First-principles data

the second intermediate in the aqueous cleavage of the Si-N bond of SiF3-N(SiH3)2 (a cluster model of silicon nitride) by OH⁻, 3 further explicit waters, etchant at 1 mol/L, associative path; at this point: adduct by ωB97M-V/SMD//B3LYP-D4 => Wiberg bond order between the central Si and the leaving N 0.61, net atomic charge of the silicon centre from intrinsic atomic orbitals 1.90 e, IAO atomic charge on the departing N atom -1.33 e
amorphous InGaZnO4 of low density (4.75 g/cm³), O atom (bonded to 4 Zn; 3.39 Å from the defect) at an O vacancy (charge 0; the missing O was bonded to 1 In and 3 Zn; nearest metals Zn at 1.6 Å, In at 1.6 Å, Zn at 2.3 Å, Zn at 3.0 Å and Zn at 3.1 Å) by HSE06 on r2SCAN geometries (remark: such values missed their lab check; a learned potential made the glass; includes a lasting rearrangement of the glass) => ¹⁷O quadrupole coupling C_Q (eQV_zz/h) -2.26 MHz
ferroelectric lithium metaniobate, Li-site Ga (Ga_{Li}) by DFT (r2SCAN) (remark: this charge state isn't settled) => d_NN(Ga–O) at q = +1 1.93 angstrom, magnitude of the Ga displacement from its lattice site for defect charge +1 0.08 angstrom
non-crystalline In–Ga–Zn oxide with [In]:[Ga]:[Zn] = 1:1:4, O atom (bonded to 2 Ga and 1 Zn; 3.98 Å from the defect) at interstitial H (charge -1; as H on metal; nearest metals Zn at 1.7 Å, In at 1.9 Å, Zn at 2.5 Å, In at 2.9 Å and Zn at 3.2 Å) by LAK on r2SCAN geometries (remark: such values missed their lab check; a learned potential made the glass; usually not the lowest form at this charge) => ¹⁷O quadrupole coupling C_Q (eQV_zz/h) 5.26 MHz
Mg and Nb co-doped wurtzite GaN (4.17% and 2.08% of cation sites, respectively), stress-free, one quasi-random Ga45Mg2NbN48 cell, single domain by hybrid DFT (HSE06) (remark: not checked against measurements) => piezoelectric stress coefficient e33 0.83 C m⁻², piezoelectric stress coefficient e31 -0.41 C m⁻², piezoelectric stress coefficient e15 -0.28 C m⁻², thin-film piezoelectric stress constant e31,f (clamped) -0.63 C m⁻²
reaction Hacac* → acac* + H* on Co/Si-terminated CoSi(100), Hacac: acetylacetone (enol), acac: acetylacetonate by harmonic transition-state theory on r2SCAN+rVV10//rev-vdW-DF2 (remark: the same calculation in rev-vdW-DF2 missed its lab check on barriers; the slab's lower magnetic state isn't used) => log10(k_f/s⁻¹) at 200 °C 7.6, log10(k_f/s⁻¹) at 300 °C 8.7, log10(k_f/s⁻¹) at 400 °C 9.4, log10 of the site-normalized backward rate constant in s⁻¹ at unit coverages, 300 °C 4.1, log10 of the reactive uptake coefficient per gas-surface collision at T = 300 °C 0.0
gas-phase dissociative ionization e⁻ + HfCp(NMe2) → HfCp⁺ + NMe2 + 2 e⁻ by PBE0-D3(BJ)//ωB97X-D3(BJ) (remark: not checked against measurements; a ground state's spin is unsure) => 0 K thermochemical threshold energy 9.67 eV
methyl-terminated amorphous SiO2 with residual OH (2.8 Si-CH3 and 1.4 OH per nm²), a model of SiOCH, chlorotrimethylsilane adsorbed, 1.45 nm² cell, gas at 10 Pa by transition-state theory on ωB97M-V//r2SCAN+rVV10 (remark: not checked against measurements; one patch of a glass that a learned potential made; the slab may have a lower form) => log10(equilibrium coverage) of the molecularly adsorbed species at 250 °C, as a fraction of sites and with reactions neglected -6.8
LuIr2 (Fd-3m), r2SCAN structure by r2SCAN + SOC + Boltzmann transport with a constant relaxation time (remark: the same calculation in r2SCAN missed its lab check on Hall coefficients for a constant mean free path; the mean Hall coefficient's sign depends on the scattering that is assumed) => 295 K ordinary Hall coeff. (low field, − for electrons, + for holes) -10.6 ×10⁻¹⁰ m³/C
M-phase (P21/c) ZrO2 (010) film with 6 layers of metal ions and vacuum on both sides, in-plane lattice relaxed, with areas as cut, bare by HSE06 on r2SCAN+rVV10 geometries (remark: not checked against measurements; the k-mesh can miss a band edge) => electron affinity E_vac − E_C (bulk E_C, avg. of both faces) 3.58 eV
diamond cubic elemental silicon (Fd-3m), Cu substitutional (Cu_{Si}), charge +1, spin 1, about C3v symmetry, nucleus: Cu with 4 Si at 2.35 to 2.42 Å, part of the defect and with the most spin by PBEsol on HSE06 geometries (remark: transition-metal guests' couplings missed their lab check; the ground state is unsure; much of the isotropic part may be the PAW potential's error; the orbital term is left out, and may be large) => copper-63 isotropic hyperfine parameter -16.0 MHz
gaseous GaCl2(OMe) by PBE0-D3(BJ) => molecular dipole moment 1.56 D, orbital energy of the HOMO -8.56 eV, computed frontier orbital energy gap 6.88 eV, ZPVE 116.8 kJ/mol, standard molar entropy at 298 K 373 J/(mol K), harmonic IR peak position of the most intense band 1113 1/cm
AlH3(N(CH3)3) on NiAl(110) terminated by both Al and Ni by RPBE//rev-vdW-DF2 (remark: the same calculation in rev-vdW-DF2 missed its lab check on binding energies) => Gibbs free energy change on adsorption (harmonic) at 200 °C and 10 Pa 0.25 eV, Gibbs free energy change on adsorption (harmonic) at 300 °C and 10 Pa 0.51 eV, Gibbs free energy change on adsorption (harmonic) at 400 °C and 10 Pa 0.77 eV
non-crystalline Ga-Zn oxide of metal composition Ga:Zn = 1:1, Zn atom (bonded to 4 O; 3.68 Å from the defect) at interstitial H (charge +1; as a hydroxyl; nearest metals Ga at 2.4 Å, Ga at 2.5 Å, Ga at 2.5 Å, Zn at 2.6 Å and Zn at 2.7 Å) by LAK on r2SCAN geometries (remark: such values missed their lab check; a learned potential made the glass) => C_Q (e²qQ/h) of ⁶⁷Zn -16.9 MHz
gas-phase dissociation Ti(NMe2)2(OH)2 → Ti(NMe2)(OH)2 + NMe2 by B2GP-PLYP-D3(BJ)//ωB97X-D3(BJ) (remark: not checked against measurements) => BDE at 0 K 3.25 eV
unsupported (010) nanosheet comprising 8 cationic layers of orthorhombic Pca21-HfO2, polar axis c, in-plane lattice relaxed, with areas as cut, bare by one-shot HSE06 on r2SCAN+rVV10 orbitals and geometries (remark: not checked against measurements) => surface energy (mean of both faces) 1.9 J m-2, total energy relative to the bulk m-phase (P21/c) 465.6 meV per cation, bulk energy difference ΔE, parent phase minus monoclinic (P21/c) phase 71.9 meV per cation
process InH2Cl(g) + e⁻ → InHCl(g) + H⁺(g) + 2e⁻ by CCSD(T)//ωB97X-D3(BJ) (remark: not checked against measurements) => 0 K thermochemical threshold energy 16.54 eV
non-crystalline In-Zn oxide of metal composition In:Zn = 1:3, O atom (neighbours Zn at 2.01 Å (which has 3 O), Zn at 2.07 Å (4 O), Zn at 2.15 Å (4 O), In at 2.16 Å (5 O); 1.75 Å from the defect) at an O vacancy holding one H (charge +1; as H on metal; the missing O was bonded to 1 In and 3 Zn; nearest metals Zn at 1.7 Å, In at 2.1 Å, Zn at 2.2 Å, Zn at 2.5 Å and Zn at 3.1 Å) by r2SCAN ΔSCF (remark: not checked against measurements; a learned potential made the glass; without the cell's charged background, about 0.2 eV higher per unit of positive charge) => E_B(O 1s) − ⟨E_B(O 1s, defect-free film)⟩ 0.31 eV
non-crystalline In-Zn oxide of metal composition In:Zn = 2:1, O atom (bonded to 3 In and 1 Zn; 3.05 Å from the defect) at an O vacancy (charge 0; the missing O was bonded to 3 In; nearest metals In at 1.6 Å, In at 2.0 Å, In at 2.3 Å, In at 3.6 Å and In at 3.6 Å) by LAK on r2SCAN geometries (remark: such values missed their lab check; a learned potential made the glass; it may ionize in a larger cell) => ¹⁷O quadrupole coupling C_Q (eQV_zz/h) -2.71 MHz
gas-phase dissociative electron attachment e⁻ + InMe(PH3) → In(PH3) + CH3⁻ by r2SCAN-D4//ωB97X-D3(BJ) (remark: not checked against measurements) => 0 K thermochemical threshold energy 2.12 eV
C2H2 adsorbed on Ni/Si-terminated NiSi(010) (axes b < a < c) by RPBE//rev-vdW-DF2 (remark: the same calculation in rev-vdW-DF2 missed its lab check) => adsorption energy E_ads (negative = bound) -2.14 eV, formation energy with CH4(g) and H2(g) as reference states 2.39 eV
gas-phase dissociative ionization e⁻ + SnCl3(acac) → SnCl2(acac)⁺ + Cl + 2 e⁻, acac: acetylacetonato by B2GP-PLYP-D3(BJ)//ωB97X-D3(BJ) (remark: not checked against measurements) => 0 K thermochemical threshold energy 10.05 eV
I* on Si-terminated tetragonal MoSi2(112) with additional Si preadsorbed at a coverage of 7.3 nm⁻², 1.24 nm² cell by optB88-vdW//rev-vdW-DF2 (remark: the same calculation in rev-vdW-DF2 missed its lab check on clean surfaces; the surface itself rearranges; the layer rearranges into a lower form than its reference; the search may have missed a lower arrangement of the layer) => adsorption energy E_ads (negative = bound) -2.57 eV, weakening of adsorption relative to the clean surface (positive if weaker) 0.16 eV
wurtzite Al0.67Sc0.33N with Lu on 8.33% of the cation sites, stress-free, one quasi-random Al28Sc16Lu4N48 cell by DFT (PBEsol) => c-axis longitudinal acoustic velocity with piezoelectric stiffening 7.43 km s⁻¹
alpha-Al2O3 (R-3c), Os on Al's site, net spin 2 μB at charge +1 and 1 μB at charge 0 by DFT (r2SCAN) (remark: such values missed their lab check) => reorganisation energy λ for q = +1, starting at the q = 0 equilibrium geometry 1.00 eV, HR factor, q = +1, starting at the q = 0 geometry 12, effective phonon frequency ħΩ for charge state +1 in the +1/0 configuration coordinate diagram 76 meV, reorganisation energy λ for q = 0, starting at the q = +1 equilibrium geometry 1.03 eV, HR factor, q = 0, starting at the q = +1 geometry 12, effective phonon frequency ħΩ for charge state 0 in the +1/0 configuration coordinate diagram 75 meV
Ir(CH2CHCH2)3 + H → Ir(CH2CHCH2)2 + CH3CHCH2 reaction with all species adsorbed on Ir(111) by RPBE//rev-vdW-DF2 (remark: this method puts whole depositions too far uphill) => reaction energy with each species adsorbed separately -2.02 eV
interstitial B at the coincidence interface of tetragonal MoSi2(110) with N-terminated TiN(111), one solute atom per 0.71 nm², matched at 4:9 surface cells, rotated by 0.1°, TiN strained by 0.9% and 0.6% by RPBE (remark: the same calculation in r2SCAN missed its lab check; an idealized interface, with no sites tried inside the TiN; the fracture surfaces are metastable) => Δ(2γ_int) per solute atom in the Rice-Wang model, solute on the TiN fracture surface (negative = embrittling) -0.93 eV
scandium trialuminide (Pm-3m), vacancy-mediated Li diffusion, on Al's site, paired with a vacancy of Al by optB86b-vdW on r2SCAN geometries (remark: not checked against measurements; activation energies built on it missed their lab check) => 3D migration barrier 0.98 eV, highest transition-state energy among the impurity hops, referenced to the ground-state impurity–vacancy complex 0.68 eV
gas-phase reaction Cu(nacnac)(C2Me2) → Cu(nacnac) + butyne, C2Me2: 2-butyne, butyne: 2-butyne, nacnac: N,N'-dimethyl-2,4-pentanediiminato by a collision-limit estimate on ωB97M-V//PBE0-D3(BJ) (remark: not checked against measurements) => upper-limit estimate of log10(k_∞ / s⁻¹) at T = 200 °C 6.5, upper-limit estimate of log10(k_∞ / s⁻¹) at T = 300 °C 8.6, upper-limit estimate of log10(k_∞ / s⁻¹) at T = 400 °C 10.1
formation of MoO(NH)* and H2O* from MoO(NH)(OH)* and H* on the (001) facet of β-Mo2N terminated by both molybdenum and nitrogen by RPBE//rev-vdW-DF2 => activation energy relative to the separately adsorbed reactants 1.31 eV
ZB Al0.83Sc0.17N containing 8.33% gallium (cation basis), stress-free, one quasi-random Al36Sc8Ga4N48 cell by HSE06 on r2SCAN+rVV10 geometries (remark: not checked against measurements) => energy relative to the wurtzite-type (B4) structure 73.6 meV per formula unit
Mg (Im-3m) by r2SCAN + Boltzmann transport (remark: the phonons aren't converged; the lattice has imaginary phonons at 295 K in one or more functionals) => intrinsic (phonon-limited) resistivity ρ at 295 K 6.09 μΩ-cm, intrinsic (phonon-limited) resistivity ρ at 373 K 7.77 μΩ-cm, intrinsic (phonon-limited) resistivity ρ at 673 K 14.1 μΩ-cm